Calculated properties

Sc$_{4}$Sn$_{3}$O$_{12}$ in P$\bar{1}$
functional: r2SCAN
net magnetization: 0.00 μB/atom

Ta$_{8}$AsS in Pmma, no spin
functional: r2SCAN
volumetric mass density: 14.39 g/cm³
cohesive energy per atom: 7.28 eV atom⁻¹
electronic DOS g(E$_{F}$): 0.665 per eV per atom

CaSiAs$_{2}$ in I$\bar{4}$2d
functional: derived from a search for surface states (r2SCAN)
semi-local surface gap normalised to the bulk value, E$_{g}$,surf/E$_{g}$,bulk: 66 %

Zn$_{4}$TiGe$_{2}$SiN$_{8}$ in P2
functional: r2SCAN
E$_{f}$: -0.65 eV atom⁻¹

Cu$_{3}$Mg$_{2}$In$_{3}$Si$_{4}$S$_{16}$ in P$\bar{4}$
functional: r2SCAN
E$_{f}$: -0.84 eV atom⁻¹

BaNi7Al8 in R3m, no spin
functional: r2SCAN
mean atomic volume: 14.8 Å³ per atom

HfSiS in P4/nmm
functional: r2SCAN
elongation of the Wulff shape: 1
flatness of the equilibrium crystal habit: 3.53
area fraction of the dominant facet family in the Wulff shape: 62 %
average surface energy γ$_{avg}$ of the Wulff particle: 0.78 J/m²
formation energy E$_{f}$ of 5 nm NPs: -1.137 eV atom⁻¹
sphericity of the Wulff shape: 0.72

CoSbAs in P2$_{1}$/c
functional: r2SCAN+rVV10
shear modulus μ: 93 GPa
Young's modulus: 225 GPa

Sr4TiO6 in R-3c, (11-20) surface
functional: r2SCAN
remark: on (11−20), C next to Sr, H to O
r2SCAN dissociative adsorption energy of CH$_{4}$ (adjacent fragments): 0.40 eV

Li$_{5}$Ga$_{2}$SbSe$_{8}$ in P$\bar{4}$2m, (103) face
functional: r2SCAN+rVV10
surface formation energy: 0.51 J/m²

molybdenite (molybdenum disulphide) in P6$_{3}$/mmc
functional: HSE06
calculated energy band gap: 1.44 eV

Sr$_{9}$In$_{2}$As$_{6}$Te$_{3}$ in Pmmn
functional: r2SCAN+rVV10
net magnetization: 0.00 μB/atom

SrHf$_{2}$O$_{5}$ in Amm2
functional: r2SCAN
E$_{f}$: -3.61 eV atom⁻¹

MgInPSe in Pmn21
functional: HSE06
calculated energy band gap: 2.12 eV

Mg$_{4}$Sb$_{2}$O$_{9}$ in P$\bar{3}$c1, carriers: electrons
functional: HSE06 with spin-orbit coupling where it matters, at 300 K
HSE06 electron DOS mass: 0.37 mₑ

ZrSn$_{2}$ in Cmcm, slab: large
functional: r2SCAN
E$_{ad}$ of H using r²SCAN: 0.19 eV
E$_{ad}$ of N using r²SCAN: -0.09 eV
r2SCAN adsorption energy of H relative to that of N: 0.28 eV

Lu$_{2}$SnO in Cmcm, (001) face
functional: r2SCAN
surface formation energy: 1.07 J/m²

Bi4Ti3O12 in Pc
functional: r2SCAN
optical dielectric constant calculated with r2SCAN: 6.24

tetragonal cobalt zinc boride Co5ZnB2 in I4/mcm
functional: r2SCAN
volumetric mass density: 8.22 g/cm³
decomposition energy ΔE$_{d}$ (compound minus competing phases): 132 meV per atom
cohesive energy per atom: 4.71 eV atom⁻¹
electronic DOS g(E$_{F}$): 0.85 per eV per atom

RaZn$_{3}$Se$_{4}$ in P3$_{1}$21, (10$\bar{1}$0) face
functional: band alignment in G0W0 (on r2SCAN's bands)
remark: about 0.4 eV more on a face of like energy
G0W0 ionization potential of the most stable surface: 6.41 eV
E$_{vac}$ − E$_{CBM}$ (G_0W_0): 3.87 eV

Li2BaHfS4 in I-42m, P on S's site
functional: r2SCAN+rVV10, against HSE06's band edges
acceptor ionisation energy (E$_{A}$ − E$_{V}$): 1.59 eV
depth ΔE of the deepest defect level from the closer of E$_{c}$ and E$_{v}$: 1.59 eV
photon energy at the acceptor emission maximum: 1.70 eV
classical barrier for nonradiative carrier capture: 1.32 eV

LiNi$_{2}$Ge$_{2}$ in P$\bar{3}$m1
functional: r2SCAN
volumetric mass density: 6.75 g/cm³
decomposition energy ΔE$_{d}$ (compound minus competing phases): 33 meV per atom
cohesive energy per atom: 4.01 eV atom⁻¹
electronic DOS g(E$_{F}$): 0.29 per eV per atom

SrCa2GeI2 in F222
functional: HSE06
calculated energy band gap: 1.13 eV

Hf$_{23}$Sn$_{12}$ in P$\bar{6}$2m, no spin
functional: r2SCAN
E$_{f}$: -0.30 eV atom⁻¹